DFT results

compound	symmetry	system	functional	result	lab value
Cu2ISr2	R-3m, No. 166	-	r²SCAN	cell volume per atom 29 Å^3/atom	-
BiNbO4	P2/c	-	DD-r²SCANH with spin-orbit coupling	computed E_gap 3.4 eV	BiNbO4 (phase not stated): band gap 2.6 eV
BaGa2Te4	I-4, No. 82	-	r²SCAN+rVV10	hole effective mass in the heaviest direction 2.09 m_0; VB1–VB2 splitting at the VBM 0.25 eV; closest approach in energy of the next band to the lowest conduction band in the vicinity of the CBM 0.05 eV; minimum splitting between the top two valence bands near the VBM 0.18 eV	-
Ta2MoS6	P3m1	-	rev-vdW-DF2	formation energy -1.0 eV atom⁻¹	-
ClMoSe3Ta	P3m1, No. 156	-	r²SCAN+D4	mass per unit volume 7.26 g/cc; E_hull (compound itself excluded from the hull) 20 meV/atom	-
Hf2Zr3S3	P-6m2	-	linear response in PBEsol	electron-phonon coupling strength 0.40	-
CCsFO3Pb	P-6m2, No. 187	-	HSE06	computed Eg (direct) 5.03 eV	-
ordered KSn0.5Ge0.5H3	R3m, No. 160	-	r²SCAN+rVV10	cell volume per atom 18 Å^3/atom	-
AgBr2Na	R-3m, No. 166	-	r²SCAN	magnetization M 0.0 μB/atom	-
CuGaS4Zn2	I-42m, No. 121	-	r²SCAN	electronic contribution to the dielectric constant from r2SCAN 6.30	-
PbAs2O6	P-31m	-	an optimally tuned hybrid (PBE-based)	short-range HFX fraction αSR (tuned) 25.7 %; spatial spread of the Wannier orbital on which the hybrid functional is tuned 0.98 Å²	-
BaCdHSb	P3m1, No. 156	-	r²SCAN with independent particles and r²SCAN's gap	ion-clamped dielectric constant within the independent-particle approximation (IPA) 10.20; difference in optical absorption threshold between polarizations 0.28 eV	-
Ba2O6SnTi	Fm-3m, No. 225	-	r²SCAN	static relative permittivity 30	-
HfIrSn4	P4/nbm, No. 125	wavelength: 633, thickness: 10	GGA-PBEsol	average 400–700 nm optical absorption per particle volume for a small spherical nanoparticle in water 10.5 μm² per μm³; average 700–1350 nm optical absorption per particle volume for a small spherical nanoparticle in water 5.1 μm² per μm³; mean imaginary relative permittivity ε″ due to interband transitions in the 800–2500 nm range 42.3	-
ordered MgPd2Sn0.5Si0.5	P4/mmm, No. 123	-	r²SCAN	magnetization M 0.0 μB/atom	-
HfSb3Zr2	Cmcm, No. 63	-	r²SCAN	width of the photon-energy interval showing hyperbolic behaviour 0.00 eV; C* (CIE L*C*h) 3; lightness in CIE L*a*b* colour space 75; CIELAB red–green component -1; CIELAB b* 3; minimum principal-axis plasma energy ħω_p,min 1.91 eV	-